{"formula": "fcc scandium", "xc": "r²SCAN", "magnetization M [Bohr magnetons per atom]": 0.92}
{"formula": "gadolinium niobium chloride (GdNb6Cl18)", "sg": "R-3", "xc": "r²SCAN+rVV10", "volume per atom [Å3/atom]": 25.1}
{"formula": "BaTiS3", "sg": "P21/m", "xc": "r²SCAN+rVV10", "ΔH_f [eV/atom]": -1.94}
{"formula": "Ti2PdPt3", "sg": "Cmmm", "xc": "r²SCAN", "CIELAB lightness L*": 80, "colour parameter a*": -1, "CIE 1976 b* coordinate": 0.00, "colour coordinate C* (CIELAB)": 1}